Simulation summary

rhombohedral CSi5Sn4 [R3m], biaxially strained by +0.5% in the (11-20) plane; LDA; D(E) averaged from about 0.2 eV below to about 0.2 eV above E_F 0.082 states/eV per atom
cubic Mo7Ru [Im-3m], cell parameters taken from V7Ru; LDA; D(E) averaged from about 0.2 eV below to about 0.2 eV above E_F 0.884 states/eV per atom
tetragonal Cu5NiPt4 [P4/mmm]; vdW-DF-C09; D(E) averaged from about 0.2 eV below to about 0.2 eV above E_F 1.003 states/eV per atom; spin polarization ratio near the Fermi energy -19.64 %; max. atomic spin moment m_s 0.296 Bohr magnetons
tetragonal chromous oxide (CrO) [P4_2/mmc], cell parameters taken from CuO; r2SCAN+rVV10; D(E) averaged from about 0.2 eV below to about 0.2 eV above E_F 0.259 states/eV per atom; avg. Fermi velocity v_F 5.064 10⁵ m/s; spin polarization ratio near the Fermi energy -10.21 %; max. atomic spin moment m_s 3.166 Bohr magnetons
rhombohedral C3Cr2Ti2 [R-3m], cell parameters taken from Ti2Mo2C3; r²SCAN (remark: doubtful: the cells may be in different spin or electronic states, so their differences needn't come from the stated change); D(E) averaged from about 0.2 eV below to about 0.2 eV above E_F 0.639 states/eV per atom
hexagonal LiMg7 [P-6m2]; LAK; D(E) averaged from about 0.2 eV below to about 0.2 eV above E_F 0.316 states/eV per atom
trigonal SeTeV [P3m1]; TASK; D(E) averaged from about 0.2 eV below to about 0.2 eV above E_F 0.739 states/eV per atom; avg. Fermi velocity v_F 2.004 10⁵ m/s; spin polarization ratio near the Fermi energy 79.69 %; max. atomic spin moment m_s 1.841 Bohr magnetons
rhombohedral HfN4Ti2V [R3m]; PBEsol; D(E) averaged from about 0.2 eV below to about 0.2 eV above E_F 0.490 states/eV per atom